Computed values

| crystal | symmetry | case | functional | remark | theoretical band-gap energy [eV] | measured |
|---|---|---|---|---|---|---|
| ZrNbO4 | C2/m, No. 12 | - | DFT-HSE06 | - | 0.00 | - |
| monoclinic BaBiO3 | C2/m, No. 12 | +6.75% shear strain between [010] and [001] | PBEsol+D3 | doubtful: the gap is so narrow that the bands may be crossed or inverted | 0.04 | - |
| SrCo2ZrO6 | P4/mmm | - | WC | - | 0.00 | - |
| ilmenite NaSbO3 | R-3 | - | DFT-HSE06 | - | 4.24 | band gap 3.6 eV (ilmenite) |
| RbAgI2 | P-3m1, No. 164 | at 2 GPa | DFT-HSE06 | - | 3.51 | - |
| LiTaTeO6 | Imma, No. 74 | on the lattice of LiBiTeO6 | r2SCAN+D3(BJ)-ATM | - | 2.79 | - |
| V2O4Se | C2/m, No. 12 | at 6 GPa | DFT (LDA) | - | 0.00 | - |
| Cs2CdPbBr6 | Fm-3m, No. 225 | - | DFT-HSE06 | - | 2.64 | - |